With hybrid DFT (HSE06), we obtain for SrCuPtGa2 (I-4m2) a frequency of the lowest Γ-point optical mode (negative values denote imaginary frequencies) of 19.09 cm-1. With SevenNet-0 (machine-learned potential), we obtain for CGa2O (I-42d) a bulk modulus K of 134 GPa. With DFT (PBEsol), we obtain for Hf2In3Mg6Zr (C2/m) a bulk modulus K of 72 GPa. Calculations on beta-WB (Cmcm) (+1% uniaxial strain along [001], other dimensions held) with DFT (r2SCAN) yield a mean nearest-neighbor separation of 2.104 Å, a min. W–1NN distance of 2.331 Å and a distance from W to its farthest first-shell neighbor of 2.487 Å. Calculations on ordered In0.8Al0.2As0.8Sb0.2 (R3m) with PET-OMat-S (machine-learned potential) yield a frequency of the lowest Γ-point optical mode (negative values denote imaginary frequencies) of 26.58 cm-1. With PET-OMAD-S (machine-learned potential), we obtain for Al3AsP2 (P3m1) (remark: without LO-TO splitting) a highest Γ-point phonon frequency of 429 cm-1. Calculations on FrGaO2 (I-42d) (-3.6% biaxial strain in the (001) plane) with HSE12 yield a computed lowest direct bandgap of 5.106 eV. With r²SCAN+D3(BJ), we obtain for Cl6NaRbTe (P312) a computed band-gap energy of 3.36 eV. Calculations on TiRuAl (P-62m) with DFT (PBEsol) yield a mean atomic volume of 14.8 Å3/atom. With DFT (r2SCAN), we obtain for Pb4SnTe5 (R-3m) (-3% biaxial strain in the (0001) plane, other dimensions held) a frequency of the lowest Γ-point optical mode (negative values denote imaginary frequencies) of 34.68 cm-1. With hybrid DFT (HSE06), we obtain for PtLiZn (I4mm) a computed band-gap energy of 0.00 eV. With GW (G0W0 from PBEsol), we obtain for Hf2S2Se4Zr (P3m1) a computed band-gap energy of 1.21 eV. With LAK, we obtain for Ta2NbSb (Ama2) a density of states within about 0.2 eV of the Fermi energy of 0.395 states/eV per atom. Calculations on MgZnHf4In6 (C2/m) with DFT (PBEsol) yield a vL (polycrystal) of 4.070 km s⁻¹, an isotropic aggregate VS of 2.303 km s⁻¹ and a Debye characteristic temperature from elastic data of 279.2 K. With DFT (PBEsol), we obtain for Al3NiRu2 (P4/mmm) a mean atomic volume of 12.8 Å3/atom. With DFT (PBEsol), we obtain for Ag4CaP2 (Cmmm) (at 10 GPa) a computed band-gap energy of 0.00 eV.